Simulation summary

We ran the bands' velocities (r2SCAN, with PBEsol's spin-orbit correction) on NbTa3C (C2/m, no. 12) and found that its plasma energy ħω_p calculated with r2SCAN, including any SOC shift is 4.90 eV. When cubic SrTiO3 (Pm-3m) is calculated with r2SCAN with the gap of HSE06, with independent particles, the max. principal optical refractive index extrapolated to zero photon energy is 2.22 and the Wemple–DiDomenico oscillator energy is 7.2 eV. We ran HSE06 on Zn5Se4S (P3m1) (remark: or more) and found that its largest principal hole effective mass (HSE06) is 50 m₀. We ran r2SCAN on Sn3Y10Sb3 (P-62m, no. 189) and found that its enthalpy of formation is -1.0 eV per atom.